HSE06 hybrid DFT run on monoclinic Zr₃Ta₄C₇ (zirconium tantalum carbide) in C2/m finished: near-Fermi-level density of states (DOS, window half-width ≈ 0.4 eV) = 0.213 states/eV per atom
r2SCAN+rVV10 run on trigonal Pt₃TeS₃Se₂ in P3m1, neutral tellurium monovacancy, 36-atom supercell finished: near-Fermi-level density of states (DOS, window half-width ≈ 0.4 eV) = 0.207 states/eV per atom
r2SCAN meta-GGA run on BaAg2Bi2 in P4/nmm finished: near-Fermi-level density of states (DOS, window half-width ≈ 0.2 eV) = 0.315 states/eV per atom
HSE12 run on CaHe2ZrF6 in Fm-3m, (110) surface, 9.0 Å film finished: calculated band gap = 7.88 eV
SCAN run on tetragonal RbNaO (rubidium sodium oxide) in P4/nmm, (100) facet, film thickness 4.0 Å finished: IP = 1.99 eV
r2SCAN meta-GGA run on TiZn6 in R-3m finished: near-Fermi-level density of states (DOS, window half-width ≈ 0.2 eV) = 0.437 states/eV per atom
r2SCAN meta-GGA run on PtPdZn4 in C2/m, (100) surface, 16.2 Å film finished: surface energy per unit area = 1.03 J/m²
HSE06 hybrid DFT run on tetragonal GaBAs₂ in I4̄2d, substitutional silicon on the gallium site, on 1 of 16 sublattice sites finished: calculated largest eigenvalue gap in the neighborhood of the Fermi level = 1.269 eV, calculated E_LUMO − E_HOMO = 0.000 eV